Compound; System; Method; Remark; Minimum interatomic distance between Ru of the adsorbed molecule and F of the inhibitor layer [Å]; Vertical position of the precursor's Ru atom relative to the topmost non-hydrogen atom of the unperturbed layer, positive above [Å]; q_Bader of the adsorbed molecule [e]
clean Ru(0001); "RuO4 adsorbed on a full inhibitor layer of hexafluoroacetylacetone (enol) (bound by Hhfac → C5HO2F6* + ½ H2; 2.5 per nm²), 1.57 nm² cell"; r²SCAN+rVV10; it binds more strongly between the inhibitors; 3.27; 1.0; -0.14